Simulation summary

SnTiO₄ (No. 65) by r²SCAN => density 5.67 g/cm³, energy above competing phases 25 meV/atom, cohesive energy 5.76 eV/atom
InCdAsS (No. 160), (011̄5)-oriented surface by r²SCAN (remark: may be polar) => surface energy 0.72 J/m²
YPt7Ge2 (I4/mmm) by isotropic Eliashberg theory in r²SCAN => superconducting temperature by isotropic Eliashberg theory in r2SCAN 0.0 K
Mn2FeSi (F-43m), wavelength: 633, thickness: 10 by r²SCAN, for the best-conducting or the mean polarisation (remark: above a zero of ε1 at 0.23 eV that is too damped to count) => energy of the lowest plasmon for the best-conducting or the mean polarisation 20.49 eV
Hf₄BaN₆ (No. 63) by r²SCAN+rVV10 => density 10.51 g/cm³, energy above competing phases 9 meV/atom, cohesive energy 7.08 eV/atom
ZrHf₂N₄ (No. 63) by HSE => theoretical least direct gap 0.97 eV
ordered AgIn₀.₅Al₀.₅Se₂ (No. 82), temperature: 600, bands: hse06, carriers: holes, doping: 19 by strained cells' stresses (r²SCAN+rVV10) => longitudinal modulus, as AMSET was given it 76 GPa
BaLaRh4 (F-43m) by r²SCAN => energy of formation -0.44 eV per atom
Er6Ga2Al (Pnma), wavelength: 633, thickness: 10 by r²SCAN+rVV10 => least plasma energy over polarisations 1.86 eV, ratio of the second-greatest to the greatest of the three principal plasma energies 0.80, reflectance at 633 nm 54 %, plasmonic quality −ε1/ε2 at 633 nm 0.04, lightness L* 78, redness a* -1
LiCu2SbS4 (I-42m) by HSE => theoretical band gap 1.51 eV
ordered Mg₀.₂Zn₀.₈Se (No. 82) by r²SCAN+rVV10 => shear modulus 26 GPa, Young's modulus 69 GPa
TlCu₂Y₂ (No. 65) by r²SCAN => net moment 0.00 μB per atom
delafossite silver gallium oxide (No. 166), temperature: 300 by r²SCAN => lattice thermal conductivity along c at 300 K by the Boltzmann equation in r2SCAN 28.84 W/(m K)
TcMo₂Se₃I (No. 2) by r²SCAN+rVV10 => density 7.00 g/cm³, energy above competing phases -40 meV/atom, cohesive energy 4.66 eV/atom
RbTbTe2 (R-3m), (10-11) surface by r²SCAN => surface energy 0.40 J/m²
InPd₂Y₄Ge₄ (No. 12), gap: HSE06 by r²SCAN, with independent particles => thickness for an optical density of 3 at 193 nm 55 nm, film's refractive index n at 193 nm 1.52, film's extinction coefficient k at 193 nm 1.97